Si(100)(2×1) with 0.5 ML OH and 0.5 ML H paired on each dimer, with OH confined to one side of the row, Mg atom (bonded to 10 C, and to O of the surface) of intact adsorbed MgCp2, adsorbate coverage of 0.85 per nm² by r²SCAN+rVV10 -> shortest Mg-C bond distance 2.32 angstrom, largest bond length d(Mg–C) 2.49 angstrom, Mg–O(surf) bond length 2.21 angstrom, perpendicular height above the outermost heavy atom of the adsorbate-free substrate 1.9 angstrom